Within HSE06 on r²SCAN geometries, an O atom (bonded to 2 In, 1 Ga and 1 Zn; 3.47 Å from the defect) at an O vacancy holding two H (charge +2; as one H on metal and a hydroxyl; the missing O was bonded to 3 In and 1 Ga; nearest metals Ga at 1.9 Å, In at 2.3 Å, In at 2.4 Å, In at 2.6 Å and In at 3.5 Å) in low-density amorphous structure of InGaZnO4 at 5.53 grams per cubic centimetre (remark: such values missed their lab check; a learned potential made the glass; includes a lasting rearrangement of the glass) is found to have a ¹⁷O quadrupole coupling C_Q (eQV_zz/h) of 3.96 MHz. Within HSE06 on r²SCAN geometries, an O atom (bonded to 4 In at 2.15 to 2.32 Å) in amorphous In2O3 (melt-quench model no. 1, without defects) (remark: such values missed their lab check; a learned potential made the glass; the sign means little, as η is near 1) is found to have a ¹⁷O quadrupole coupling C_Q (eQV_zz/h) of -1.45 MHz. An O atom (bonded to 2 In and 2 Ga; 3.37 Å from the defect) at an O vacancy holding one H (charge -1; as H on metal; the missing O was bonded to 2 In and 2 Ga; nearest metals In at 1.5 Å, Zn at 1.7 Å, In at 2.3 Å, Ga at 2.8 Å and Ga at 3.7 Å) in amorphous phase of In-Ga-Zn-O with 4:2:3 cation stoichiometry was studied in LAK on r²SCAN geometries (remark: such values missed their lab check; a learned potential made the glass; metals trap two of the electrons, and in HSE06 such forms are almost never as stable as charge +1), where its ¹⁷O quadrupole coupling C_Q (eQV_zz/h) equals 2.55 MHz. An O atom (bonded to 4 In at 2.09 to 2.25 Å) in amorphous phase of In-Ga-Zn-O with 5:1:3 cation stoichiometry (melt-quench model no. 1, without defects) was studied in r²SCAN (remark: such values missed their lab check; a learned potential made the glass), where its ¹⁷O quadrupole coupling C_Q (eQV_zz/h) equals -1.89 MHz and its quadrupole asymmetry parameter η equals 0.21. An O atom (bonded to 2 In and 1 Ga; 3.87 Å from the defect) at an O vacancy holding one H (charge +1; as H on metal; the missing O was bonded to 2 In and 2 Zn; nearest metals Zn at 1.8 Å, In at 2.2 Å, Zn at 2.6 Å, In at 3.1 Å and Ga at 3.1 Å) in amorphous In-Ga-Zn oxide (In:Ga:Zn = 3:1:1) was studied in LAK on r²SCAN geometries (remark: such values missed their lab check; a learned potential made the glass), where its ¹⁷O quadrupole coupling C_Q (eQV_zz/h) equals 2.96 MHz. An O atom (of a hydroxyl; neighbours Ga at 1.91 Å (which has 4 O), Zn at 2.02 Å (4 O), In at 2.53 Å (5 O); H at 0.975 Å; 0.98 Å from the defect) at interstitial H (charge +1; as a hydroxyl; nearest metals Ga at 2.4 Å, Zn at 2.5 Å, Ga at 2.9 Å, In at 3.0 Å and In at 3.0 Å) in amorphous phase of In-Ga-Zn-O with 1:3:2 cation stoichiometry was studied in HSE06 on r²SCAN geometries (remark: such values missed their lab check; a learned potential made the glass; the sign means little, as η is near 1), where its ¹⁷O quadrupole coupling C_Q (eQV_zz/h) equals 6.08 MHz and its quadrupole asymmetry parameter η equals 0.93. An O atom (bonded to 4 Zn; 2.89 Å from the defect) at an O vacancy (charge +2; the missing O was bonded to 1 Ga and 3 Zn; nearest metals Ga at 2.5 Å, Zn at 2.6 Å, Zn at 2.7 Å, Zn at 2.8 Å and Ga at 3.6 Å) in amorphous oxide of Ga and Zn in the atomic ratio 1:1 was studied in HSE06 on r²SCAN geometries (remark: such values missed their lab check; a learned potential made the glass; includes a lasting rearrangement of the glass), where its ¹⁷O quadrupole coupling C_Q (eQV_zz/h) equals 2.68 MHz. Within HSE06 on r²SCAN geometries, an O atom (bonded to 3 Ga; 3.63 Å from the defect) at interstitial H (charge -1; as a hydroxyl; nearest metals Ga at 2.4 Å, Ga at 2.5 Å, In at 2.6 Å, Ga at 2.7 Å and In at 2.9 Å) in amorphous phase of In-Ga-Zn-O with 1:4:1 cation stoichiometry (remark: such values missed their lab check; a learned potential made the glass; metals trap two of the electrons, and in HSE06 such forms are almost never as stable as charge +1; includes a lasting rearrangement of the glass) is found to have a ¹⁷O quadrupole coupling C_Q (eQV_zz/h) of 5.18 MHz.